First-principles data

Calculations on the recoil ejection of SiF from the surface of (2×1)-reconstructed Si(100) surface with one H per dimer atom, of which 0.8 per nm² are then replaced with F (single trajectory, recoil energy 8.685 eV, whole SiF group kicked along the outward surface normal, 3 Si–Si bonds to the surface, group's Si atom 1.51 Å below the topmost atom, 1.18 nm² cell, 0 K) with r²SCAN molecular dynamics yield a magnetic moment within the SiF's atomic spheres (at 8.8 fs) of 0.00 μB, a magnetic moment within the SiF's atomic spheres (at 19.3 fs) of 0.00 μB, a magnetic moment within the SiF's atomic spheres (at 31.3 fs) of 0.24 μB, a magnetic moment within the SiF's atomic spheres (at 44.8 fs) of 0.01 μB, a magnetic moment within the SiF's atomic spheres (at 61.3 fs) of 0.00 μB and a magnetic moment within the SiF's atomic spheres (at 80.8 fs) of 0.00 μB.

With r²SCAN molecular dynamics, we obtain for the recoil ejection of SiF from the surface of Si0.5Ge0.5(100)-(2×1), with one H on each dimer atom, then modified (H replaced by F: 1.6 per nm²) (one run with SiF recoiling as a unit at an initial 7.469 eV along the outward normal, bound to the surface by 3 Si–Ge bonds, its Si starting 1.53 Å below the uppermost atom, 1.22 nm² supercell at 0 K) a magnetic moment within the SiF's atomic spheres (at 110.8 fs) of 0.18 μB, a magnetic moment within the SiF's atomic spheres (at 139.3 fs) of 0.22 μB and a magnetic moment within the SiF's atomic spheres (at 173.8 fs) of 0.24 μB.